r2SCAN+U gives Li4V3O7 (P1) a theoretical density of 4.05 g/cm3 and an energy relative to competing phases of 27 meV per atom.
r2SCAN+U predicts that RaVO$_3$ (P6$_3$/mmc, No. 194) has an average volume per atom of 15 Å3/atom.
r2SCAN predicts that FeO (P$\bar{1}$, No. 2) has a theoretical band gap E$_g$ of 0.0 eV.
PBE gives LaIrGe (P6$_3$/mmc, No. 194) an average volume per atom of 23 Å3/atom.
r2SCAN predicts that ReCoGa$_4$ (F222, No. 22) has a bulk modulus K of 171 GPa.
r2SCAN gives TaFeB (P-62m) a largest site-resolved magnetic moment of 1.56 μ_B, a magnetisation μ$_{0M}$ of 0.00 T, a modulus of the electron spin polarization P(E$_F$) of 0.0 % and a FM stabilisation energy against the most favourable competing order of -108 meV per magnetic atom.
r2SCAN gives MgAl2 (Fd-3m) a ΔH$_f$ of 0.0 eV/atom.
r2SCAN predicts that LiMnF$_3$ (P2$_1$, No. 4) has a theoretical density of 3.38 g/cm3, an energy relative to competing phases of 36 meV per atom and an energy of cohesion of 4.46 eV/atom.
r2SCAN+rVV10 predicts that Ru$_2$Se$_3$S (P2$_1$, No. 4) has a shear modulus μ of 110 GPa and a Young's modulus E of 270 GPa.
HSE06 predicts that Ba3Bi4Te6F6 (R-3m) has a theoretical smallest direct gap of 1.12 eV.
PBE gives LaMgCu (P$\bar{6}$2m, No. 189) a net spin moment of 0.0 Bohr magnetons per atom.
r2SCAN predicts that Rb$_4$Hf$_3$O$_8$ (R$\bar{3}$m, No. 166) has a net spin moment of 0.0 Bohr magnetons per atom.